Q: What does r2SCAN+U give for VCuLiF7 (space group P-1)?
A: The atomic volume is 11.2 Å³/atom.

Task: estimate the r²SCAN result for Sc2Gd3S7 (space group C2/m).
Answer: relative contribution of sulfur p orbitals to the density of states at the Fermi energy 8 %